Compound & Functional & Remark & Result & expt. \\
\hline
GaSb/In0.1875Al0.8125As0.5Sb0.5 on GaSb(001) & HSE06 + SOC & - & electron barrier from GaSb into In0.1875Al0.8125As0.5Sb0.5 0.217 eV; hole barrier from GaSb into In0.1875Al0.8125As0.5Sb0.5 0.594 eV; calculated energy gap of GaSb 0.589 eV; calculated energy gap of In0.1875Al0.8125As0.5Sb0.5 1.400 eV & - \\
AlSb0.0625As0.9375–Ga0.9375Al0.0625As heterointerface grown on Ga0.9375Al0.0625As(001) & HSE06 + SOC & - & electron barrier from AlSb0.0625As0.9375 into Ga0.9375Al0.0625As -0.021 eV; hole barrier from AlSb0.0625As0.9375 into Ga0.9375Al0.0625As -0.381 eV; calculated energy gap of AlSb0.0625As0.9375 1.780 eV; calculated energy gap of Ga0.9375Al0.0625As 1.377 eV & - \\
LaAl0.25Lu0.75O3/KTa0.5Nb0.5O3 on BaTiO3(001) & a dielectric-dependent hybrid + SOC & this method failed a lab check: barrier for electrons & electron barrier from LaAl0.25Lu0.75O3 into KTa0.5Nb0.5O3 -3.536 eV & - \\
In0.5625Ga0.4375As0.125P0.875–GaAs heterointerface grown on GaAs(001) & HSE06 + SOC & - & electron barrier from In0.5625Ga0.4375As0.125P0.875 into GaAs -0.052 eV; hole barrier from In0.5625Ga0.4375As0.125P0.875 into GaAs -0.318 eV; calculated energy gap of In0.5625Ga0.4375As0.125P0.875 1.674 eV; calculated energy gap of GaAs 1.304 eV & - \\
MgTe–Hg0.4375Zn0.125Cd0.4375Te heterointerface grown on CdTe(001) & HSE06 + SOC & - & electron barrier from MgTe into Hg0.4375Zn0.125Cd0.4375Te -1.497 eV; hole barrier from MgTe into Hg0.4375Zn0.125Cd0.4375Te -0.903 eV; calculated energy gap of MgTe 2.935 eV; calculated energy gap of Hg0.4375Zn0.125Cd0.4375Te 0.535 eV & - \\
In0.3125Al0.6875P/In0.125Al0.875As0.4375P0.5625 on AlAs0.875P0.125(001) & HSE06 + SOC & - & electron barrier from In0.3125Al0.6875P into In0.125Al0.875As0.4375P0.5625 -0.015 eV; hole barrier from In0.3125Al0.6875P into In0.125Al0.875As0.4375P0.5625 -0.112 eV; calculated energy gap of In0.3125Al0.6875P 2.107 eV; calculated energy gap of In0.125Al0.875As0.4375P0.5625 1.979 eV & - \\
In0.6875Ga0.3125P/In0.1875Ga0.8125As on GaAs(001) & HSE06 + SOC & - & electron barrier from In0.6875Ga0.3125P into In0.1875Ga0.8125As -0.176 eV; hole barrier from In0.6875Ga0.3125P into In0.1875Ga0.8125As -0.460 eV; calculated energy gap of In0.6875Ga0.3125P 1.670 eV; calculated energy gap of In0.1875Ga0.8125As 1.035 eV & - \\
Si–Ge heterointerface grown on Si0.5625Ge0.4375(001) & HSE06 + SOC & - & electron barrier from Si into Ge 0.658 eV; hole barrier from Si into Ge -0.821 eV; calculated energy gap of Si 0.835 eV; calculated energy gap of Ge 0.672 eV & the interface of Ge with Si: valence band offset 0.78 eV (in size, unstrained, derived from SiGe alloy core levels assumed as reference, spatially resolved EELS); the interface of Si with Ge: conduction band offset 0.26 eV (in size, capacitance-voltage) \\
AlSb0.125As0.875–Ge heterointerface grown on Ge(110) & HSE06 + SOC & this method failed a lab check: barrier for electrons & electron barrier from AlSb0.125As0.875 into Ge 0.071 eV & - \\
Sr0.5Pb0.5Hf0.25Ge0.75O3/YAl0.75In0.25O3 on Sr0.5Pb0.5Hf0.25Ge0.75O3(001) & a dielectric-dependent hybrid + SOC & this method failed a lab check: barrier for electrons & electron barrier from Sr0.5Pb0.5Hf0.25Ge0.75O3 into YAl0.75In0.25O3 2.483 eV & - \\
ZnTe0.5S0.5–Mg0.1875Zn0.8125Se heterointerface grown on ZnTe0.5S0.5(110) & HSE06 + SOC & - & electron barrier from ZnTe0.5S0.5 into Mg0.1875Zn0.8125Se -0.307 eV; hole barrier from ZnTe0.5S0.5 into Mg0.1875Zn0.8125Se 0.588 eV; calculated energy gap of ZnTe0.5S0.5 2.160 eV; calculated energy gap of Mg0.1875Zn0.8125Se 2.441 eV & - \\
Ga0.75In0.25As–GaAs heterointerface grown on GaAs(001) & HSE06 + SOC & - & electron barrier from Ga0.75In0.25As into GaAs 0.242 eV; hole barrier from Ga0.75In0.25As into GaAs 0.113 eV; calculated energy gap of Ga0.75In0.25As 0.950 eV; calculated energy gap of GaAs 1.304 eV & - \\
Hg0.625Cd0.375S0.125Se0.875/Zn0.625Mg0.375Se0.25Te0.75 on GaSb(001) & HSE06 + SOC & - & electron barrier from Hg0.625Cd0.375S0.125Se0.875 into Zn0.625Mg0.375Se0.25Te0.75 1.840 eV; hole barrier from Hg0.625Cd0.375S0.125Se0.875 into Zn0.625Mg0.375Se0.25Te0.75 -0.078 eV; calculated energy gap of Hg0.625Cd0.375S0.125Se0.875 0.367 eV; calculated energy gap of Zn0.625Mg0.375Se0.25Te0.75 2.128 eV & - \\
Si–Ge0.25Si0.75 heterointerface grown on Si(110) & HSE06 + SOC & - & electron barrier from Si into Ge0.25Si0.75 0.060 eV; hole barrier from Si into Ge0.25Si0.75 -0.276 eV; calculated energy gap of Si 1.123 eV; calculated energy gap of Ge0.25Si0.75 0.907 eV & the interface of Si with Si0.75Ge0.25: conduction band offset 20 meV, or 0.02 eV (Si0.75Ge0.25's edge is the higher, film, SiGe compressively strained on unstrained Si, type II, heavily doped, uncertainty at least 60 meV, X-ray photoelectron spectroscopy); the interface of Si0.75Ge0.25 with Si: valence band offset 0.13 eV (Si0.75Ge0.25's edge is the higher) \\
SrZrO3–Pb0.5Ba0.5TiO3 heterointerface grown on YInO3(001) & a dielectric-dependent hybrid + SOC & this method failed a lab check: barrier for electrons & electron barrier from SrZrO3 into Pb0.5Ba0.5TiO3 -1.925 eV & - \\
NaNb0.75Ta0.25O3–SrTiO3 heterointerface grown on NdGaO3(001) & a dielectric-dependent hybrid + SOC & this method failed a lab check: barrier for electrons & electron barrier from NaNb0.75Ta0.25O3 into SrTiO3 0.255 eV & - \\
AlSb–Al0.0625In0.9375As heterointerface grown on GaSb(001) & HSE06 + SOC & - & electron barrier from AlSb into Al0.0625In0.9375As -1.316 eV; hole barrier from AlSb into Al0.0625In0.9375As 0.219 eV; calculated energy gap of AlSb 1.456 eV; calculated energy gap of Al0.0625In0.9375As 0.359 eV & - \\
Zn0.5Mg0.5Se/Hg0.3125Zn0.6875S0.9375Se0.0625 on ZnSe(001) & HSE06 + SOC & - & electron barrier from Zn0.5Mg0.5Se into Hg0.3125Zn0.6875S0.9375Se0.0625 -0.849 eV; hole barrier from Zn0.5Mg0.5Se into Hg0.3125Zn0.6875S0.9375Se0.0625 -0.079 eV; calculated energy gap of Zn0.5Mg0.5Se 2.867 eV; calculated energy gap of Hg0.3125Zn0.6875S0.9375Se0.0625 1.938 eV & - \\
Al0.3125Ga0.6875P/AlP on GaP(110) & HSE06 + SOC & - & electron barrier from Al0.3125Ga0.6875P into AlP -0.422 eV; hole barrier from Al0.3125Ga0.6875P into AlP 0.405 eV; calculated energy gap of Al0.3125Ga0.6875P 2.211 eV; calculated energy gap of AlP 2.193 eV & - \\
β-Ga1.5Al0.5O3–β-Al1.25In0.5Ga0.25O3 heterointerface grown on β-Al0.75Ga1.25O3(001) & a dielectric-dependent hybrid + SOC & - & electron barrier from β-Ga1.5Al0.5O3 into β-Al1.25In0.5Ga0.25O3 0.008 eV; calculated energy gap of β-Ga1.5Al0.5O3 5.611 eV; calculated energy gap of β-Al1.25In0.5Ga0.25O3 5.601 eV & - \\
PbTi0.25Hf0.75O3–PbSnO3 heterointerface grown on KTaO3(001) & a dielectric-dependent hybrid + SOC & this method failed a lab check: barrier for electrons & electron barrier from PbTi0.25Hf0.75O3 into PbSnO3 -0.257 eV & - \\
β-Al0.75In0.5Ga0.75O3–β-Ga1.75In0.25O3 heterointerface grown on β-Al0.75In0.5Ga0.75O3(−201) & a dielectric-dependent hybrid + SOC & - & electron barrier from β-Al0.75In0.5Ga0.75O3 into β-Ga1.75In0.25O3 -0.320 eV; calculated energy gap of β-Al0.75In0.5Ga0.75O3 4.957 eV; calculated energy gap of β-Ga1.75In0.25O3 4.748 eV & - \\
MgSe–Hg0.25Cd0.75S0.875Te0.125 heterointerface grown on InP(001) & HSE06 + SOC & - & electron barrier from MgSe into Hg0.25Cd0.75S0.875Te0.125 -1.491 eV; hole barrier from MgSe into Hg0.25Cd0.75S0.875Te0.125 -0.824 eV; calculated energy gap of MgSe 3.524 eV; calculated energy gap of Hg0.25Cd0.75S0.875Te0.125 1.208 eV & - \\
Mg0.6875Zn0.3125Te–Hg0.1875Mg0.8125Se0.6875Te0.3125 heterointerface grown on GaSb(001) & HSE06 + SOC & - & electron barrier from Mg0.6875Zn0.3125Te into Hg0.1875Mg0.8125Se0.6875Te0.3125 -0.861 eV; hole barrier from Mg0.6875Zn0.3125Te into Hg0.1875Mg0.8125Se0.6875Te0.3125 0.380 eV; calculated energy gap of Mg0.6875Zn0.3125Te 2.517 eV; calculated energy gap of Hg0.1875Mg0.8125Se0.6875Te0.3125 2.036 eV & - \\
BaTi0.75Hf0.25O3–PbTi0.75Hf0.25O3 heterointerface grown on PbTi0.75Hf0.25O3(001) & a dielectric-dependent hybrid + SOC & this method failed a lab check: barrier for electrons & electron barrier from BaTi0.75Hf0.25O3 into PbTi0.75Hf0.25O3 0.014 eV & - \\
Ga0.8125In0.1875P–In0.1875Al0.8125As0.5625P0.4375 heterointerface grown on Ga0.8125In0.1875P(001) & HSE06 + SOC & - & electron barrier from Ga0.8125In0.1875P into In0.1875Al0.8125As0.5625P0.4375 -0.405 eV; hole barrier from Ga0.8125In0.1875P into In0.1875Al0.8125As0.5625P0.4375 0.024 eV; calculated energy gap of Ga0.8125In0.1875P 2.201 eV; calculated energy gap of In0.1875Al0.8125As0.5625P0.4375 1.820 eV & - \\
GaAs–In0.125Al0.875As0.4375P0.5625 heterointerface grown on GaAs(001) & HSE06 + SOC & - & electron barrier from GaAs into In0.125Al0.875As0.4375P0.5625 -0.046 eV; hole barrier from GaAs into In0.125Al0.875As0.4375P0.5625 0.703 eV; calculated energy gap of GaAs 1.304 eV; calculated energy gap of In0.125Al0.875As0.4375P0.5625 1.961 eV & - \\
Ga0.4375Al0.5625Sb–InSb0.375As0.625 heterointerface grown on GaSb(001) & HSE06 + SOC & a layer has next to no gap & electron barrier from Ga0.4375Al0.5625Sb into InSb0.375As0.625 -1.170 eV; hole barrier from Ga0.4375Al0.5625Sb into InSb0.375As0.625 -0.040 eV; calculated energy gap of Ga0.4375Al0.5625Sb 1.232 eV; calculated energy gap of InSb0.375As0.625 0.022 eV & - \\
AlAs/AlAs0.8125P0.1875 on GaAs(001) & HSE06 + SOC & - & electron barrier from AlAs into AlAs0.8125P0.1875 -0.090 eV; hole barrier from AlAs into AlAs0.8125P0.1875 0.078 eV; calculated energy gap of AlAs 1.971 eV; calculated energy gap of AlAs0.8125P0.1875 1.959 eV & - \\
InP–Mg0.375Zn0.625Se heterointerface grown on InP(110) & HSE06 + SOC & this method failed a lab check: barrier for electrons & electron barrier from InP into Mg0.375Zn0.625Se 0.316 eV & - \\
Cd0.8125Hg0.1875Se–Cd0.6875Hg0.3125Se heterointerface grown on GaSb(001) & HSE06 + SOC & - & electron barrier from Cd0.8125Hg0.1875Se into Cd0.6875Hg0.3125Se -0.156 eV; hole barrier from Cd0.8125Hg0.1875Se into Cd0.6875Hg0.3125Se -0.075 eV; calculated energy gap of Cd0.8125Hg0.1875Se 1.035 eV; calculated energy gap of Cd0.6875Hg0.3125Se 0.804 eV & - \\
AlP0.8125As0.1875–Al0.875In0.125As heterointerface grown on GaAs(001) & HSE06 + SOC & - & electron barrier from AlP0.8125As0.1875 into Al0.875In0.125As 0.420 eV; hole barrier from AlP0.8125As0.1875 into Al0.875In0.125As -0.406 eV; calculated energy gap of AlP0.8125As0.1875 1.854 eV; calculated energy gap of Al0.875In0.125As 1.869 eV & - \\